First-principles data

reaction SiH(CH3)3* → SiH(CH3)2* + CH3* on Ir(111) precovered with 2.5 Me-amd per nm², 1.61 nm² cell, Me-amd: N,N'-dimethylacetamidinate by rev-vdW-DF2 → C-Si bond length in the transition state (breaking bond) 2.48 Å, imaginary frequency of the transition state (magnitude, rigid slab) 142 cm⁻¹, q_ads(TS), net Bader charge 0.17 e, ZPE(TS) − ZPE(reactant state) -0.06 eV
elementary step cyclo[C(CH3)CH(SiI2)CHCHCH]* → MeCp* + SiI2* on ScSi(010) with mixed Sc/Si termination (cell axes ordered c < a < b) by rev-vdW-DF2 (remark: a reactant or product has no intact minimum) → C-Si bond length in the transition state (breaking bond) 2.74 Å, imaginary frequency of the transition state (magnitude, rigid slab) 133 cm⁻¹, q_ads(TS), net Bader charge -1.34 e, ZPE(TS) − ZPE(reactant state) 0.04 eV
the reaction SiH3CH3* → CH3* + SiH3* on Si-terminated CoSi2(111) precovered with 0.7 iPr-dad per nm², 1.49 nm² cell, iPr-dad: 1,4-diisopropyl-1,4-diazabutadiene by rev-vdW-DF2 → C-Si bond length in the transition state (breaking bond) 2.31 Å, imaginary frequency of the transition state (magnitude, rigid slab) 514 cm⁻¹, q_ads(TS), net Bader charge -0.13 e, ZPE(TS) − ZPE(reactant state) -0.06 eV